{"formula": "In-Ga-Zn oxide (amorphous, 1:1:2 metal atomic ratio)", "case": "O atom (bonded to 3 In and 1 Zn; 2.56 Å from the defect) at an O vacancy holding one H (charge -1; as H on metal; the missing O was bonded to 1 In, 1 Ga and 2 Zn; nearest metals In at 1.6 Å, Ga at 1.6 Å, Zn at 2.5 Å, Ga at 2.9 Å and Zn at 2.9 Å)", "xc": "LAK on r2SCAN geometries", "remark": "such values missed their lab check; a learned potential made the glass; metals trap two of the electrons, and in HSE06 such forms are almost never as stable as charge +1; the sign means little, as η is near 1", "¹⁷O NMR quadrupolar coupling parameter C_Q [MHz]": 1.84}
{"formula": "amorphous indium gallium oxide with an atomic In:Ga ratio of 1:1", "case": "O atom (bonded to 1 In and 2 Ga; to 1 In and 3 Ga without the defect; 1.51 Å from the defect) at an O vacancy (charge +2; the missing O was bonded to 1 In and 2 Ga; nearest metals Ga at 1.8 Å, Ga at 2.3 Å, In at 2.5 Å, In at 3.1 Å and In at 3.4 Å)", "xc": "r²SCAN", "remark": "such values missed their lab check; a learned potential made the glass", "¹⁷O NMR quadrupolar coupling parameter C_Q [MHz]": 3.96, "asymmetry ηQ of the quadrupole coupling tensor": 0.77}